{"formula": "Ge3WN6", "sg": "P-31m", "case": "no spin", "xc": "r2SCAN+rVV10", "E_f [eV per atom]": -0.2}
{"formula": "unstrained W–20Mo–10Re", "xc": "VASP (PBE) with the Peierls-Nabarro model", "shear modulus μ [GPa]": 158, "tetragonal shear constant C′ [GPa]": 166, "Peierls-Nabarro (P-N) stress τ_PN [GPa]": 3.19}
{"formula": "orthorhombic AgPaTe3", "sg": "Cmcm", "xc": "r2SCAN+rVV10", "volume per atom [Å3/atom]": 29}
{"formula": "triclinic Nb2O4BrCl", "sg": "P-1", "xc": "r2SCAN+rVV10", "E_f [eV per atom]": -2.4}
{"formula": "orthorhombic LiMgTa4O12", "sg": "Pmmm", "xc": "DFT (r2SCAN)", "E_f [eV per atom]": -2.9}
{"formula": "rhombohedral Rb2Ta3SnSb4", "sg": "R-3m", "xc": "r2SCAN+rVV10", "E_f [eV per atom]": -0.4}
{"formula": "orthorhombic YScAu", "sg": "Pnma", "case": "(010) slab", "xc": "DFT (r2SCAN)", "surface energy σ [J/m^2]": 1.4}
{"formula": "monoclinic OsPS", "sg": "P2_1/c", "xc": "DFT (r2SCAN)", "calculated smallest direct gap [eV]": 1.44}
{"formula": "Σ5(310) symmetric tilt grain boundary of Cu with segregated B and Zr", "xc": "VASP (PBEsol)", "work of separation [J/m^2]": 3.91, "GB segregation energy [eV per solute]": -1.63, "excess free volume per unit boundary area [angstrom]": 1.29}
{"formula": "GeO", "sg": "Pnma", "case": "(100) surface", "xc": "band alignment in G0W0 (on r2SCAN's bands)", "G0W0 ionization potential [eV]": 5.85, "E_vac − E_CBM (G0W0, most stable face) [eV]": 3.36}
{"formula": "Os/Co4/Zn2 (ε = −2.5%)", "xc": "DFT (PBEsol)", "strain energy E_strain of the magnet/cap stack [J/m^2]": 1.88}
{"formula": "orthorhombic RhTeCl", "sg": "Pmmn", "xc": "vdW-DF-cx", "E_f [eV per atom]": -0.5}
{"formula": "ScAlO3 perovskite", "sg": "Pnma", "xc": "evGW0", "calculated electronic band gap [eV]": 8.2}
{"formula": "cubic AcPtP", "sg": "P2_13", "case": "(110) slab", "xc": "DFT (r2SCAN)", "surface energy σ [J/m^2]": 1.0}
{"formula": "cubic Pd3Ga4Sn3", "sg": "Im-3m", "case": "(110) slab", "xc": "r2SCAN+rVV10", "work function Φ [eV]": 4.4}
{"formula": "monoclinic RbBaBiF6", "sg": "Cm", "xc": "DFT (r2SCAN)", "E_f [eV per atom]": -3.2}
{"formula": "trigonal TiBrCl", "sg": "P-3m1", "xc": "r2SCAN+rVV10", "volume per atom [Å3/atom]": 22}
{"formula": "monoclinic YNb3N6", "sg": "Cm", "xc": "DFT (r2SCAN)", "volume per atom [Å3/atom]": 14}
{"formula": "WS2, doped with 10^18.35 cm⁻³ Ta, grown at 700 °C with anion share 0.6", "xc": "VASP (PBEsol)", "remark": "an upper limit", "log₁₀(compensating charge density/cm⁻³)": 12}
{"formula": "GaN defect configuration 298850 (atoms added: 1 Mg, 2 O and 1 H, atoms removed: 1 N, charge: −2)", "xc": "Our DFT code (PBEsol)", "total energy change from the initial state [eV]": 0.08}
{"formula": "hexagonal ScNbN2", "sg": "P6_3/mmc", "case": "(0001) slab", "xc": "DFT (PBE)", "work function Φ [eV]": 3.2}
{"formula": "cubic AcS", "sg": "Fm-3m", "xc": "r2SCAN+rVV10", "ρ_calc [g/cm^3]": 7.68, "energy relative to competing phases [meV atom⁻¹]": -103, "cohesive energy [eV per atom]": 5.79, "density of states at the Fermi level [per eV per atom]": 0.53}
{"formula": "SrAl2GeO6", "sg": "P-1", "xc": "a learned potential, which relaxed it where DFT didn't", "volume after relaxation with a machine-learning potential only [Å3/atom]": 11.39, "formation energy from geometry optimization with a machine learning interatomic potential alone [eV per atom]": -3.062, "MLIP hull distance at the MLIP-optimized geometry [meV atom⁻¹]": 22}
{"formula": "tetragonal CaRuSiH", "sg": "P4/nmm", "xc": "r2SCAN+rVV10", "E_f [eV per atom]": -0.6}